Simulation summary

Me-amd adsorbed on Co/Si-terminated CoSi2(110) (Me-amd: N,N'-dimethylacetamidinate) was studied in rev-vdW-DF2, where its shortest adsorbate-to-substrate N–Co bond distance equals 1.95 Å, its shortest adsorbate-to-substrate N–Si bond distance equals 1.83 Å, its maximum C-N bond length within the adsorbate equals 1.47 Å and its d(C–C) in the adsorbate equals 1.51 Å.